Cs3PaCl8 (I-42m, tetragonal) by HSE06 hybrid DFT => calculated bandgap 3.13 eV
LaFeGe2O7 (P21/c, monoclinic) by HSE06 hybrid DFT => calculated bandgap 4.05 eV
RbSe2IO8 (C2/m, monoclinic) by HSE06 hybrid DFT => calculated bandgap 3.58 eV
C4H6O4 (P21/c) by r2SCAN+rVV10 => calculated bandgap 5.70 eV